DFT results

With HSE06 hybrid DFT, we obtain for KTaSe₃ [P2₁/c] a calculated lowest direct bandgap of 0.58 eV.
Calculations on 3R-AgAlO₂ with HSE06 hybrid DFT yield a calculated lowest direct bandgap of 4.15 eV.
Calculations on ordered Ca₃W₀.₅Mo₀.₅O₆ [R3] with HSE06 hybrid DFT yield a calculated lowest direct bandgap of 4.23 eV.
With HSE06 hybrid DFT, we obtain for Pb2OICl [Cmme] a calculated lowest direct bandgap of 3.20 eV.